HSE predicts that LaYV2O8 [I-4m2] (temperature: 50) has a κ_L,c (50 K, BTE, HSE06) of 89.50 W/(m·K).